Q: What does DD-r²SCANH with spin-orbit coupling give for MoSeS in P-3m1?
A: The Eg^dir − Eg (DD-r2SCANH) is 0.65 eV.

Task: estimate the DD-r²SCANH with spin-orbit coupling result for Rb3NbO8 in I-42m, #121.
Answer: Eg^dir − Eg (DD-r2SCANH) 0.17 eV

Task: estimate the DD-r²SCANH with spin-orbit coupling result for Zn2SiTe4 in I-42m, #121.
Answer: Eg^dir − Eg (DD-r2SCANH) 0.57 eV

Task: estimate the DD-r²SCANH with spin-orbit coupling result for InSiS3 in R-3, #148.
Answer: Eg^dir − Eg (DD-r2SCANH) 0.61 eV